compound; symmetry; system; method; result
Rb₄ZnSb₂; R3̄m, No. 166; -; HSE06; theoretical bandgap energy 1.33 eV
In₅P₃Sb₂; I4̄m2, No. 119; -; mTASK; theoretical smallest direct gap 0.743 eV
CdAgCu; I4mm, No. 107; -; r2SCAN+D3(BJ)-ATM; ρλ figure of merit for c-axis transport 9.367 10⁻¹⁶ Ω m²
chalcopyrite zinc silicon nitride; -; biaxially strained by +3% in the (110) plane, cell otherwise fixed; r2SCAN0; theoretical smallest direct gap 5.527 eV
WRu₂Ni; P4/mmm, No. 123; -; optB86b-vdW; incompressibility 306 GPa
Sn₂As₂Te₅; Cm, No. 8; keeping the Sn₂Sb₂Te₅ lattice; HSE06; theoretical bandgap energy 0.00 eV
NaAcPb₂Se₂S₂; Imm2, No. 44; -; mTASK; electron effective mass 0.21 m₀
Mg₂Zn₂SSe₃; R3m, No. 160; keeping the Cd₂Zn₂SSe₃ lattice; LDA+U; theoretical bandgap energy 1.61 eV